Simulation summary

With DD-PBE0 on HSE06 geometries, we obtain for Pd on the Al site (Pd_Al) in wurtzite AlN (P63mc) (charge -1, spin 1, about Cs symmetry, nucleus: N with 3 Al at 1.84 to 1.85 Å and 1 Pd at 2.13 Å, 2.13 Å from the atom with the most spin, mean of 2 alike) an isotropic ¹⁴N hyperfine coupling a of 11.4 MHz, an axial ¹⁴N hyperfine coupling b (A∥ = a + 2b) of 4.90 MHz, a quadrupole coupling eQVzz/h of ¹⁴N of 1.90 MHz and a net spin on the atom (in its Voronoi cell) of 0.208 electrons.